Simulation summary

PET-OMAD-S+D3(BJ) (machine-learned potential) gives C16H4I4N4 (P-1) a minimum optical phonon frequency ω_min at the Γ point (imaginary modes negative) of 41.71 cm-1.

DFT-PBEsol predicts that calcium ferrite-type CaAl2O4 (12 GPa) has a hole effective mass mh* harmonically averaged over directions of 1.283 m₀.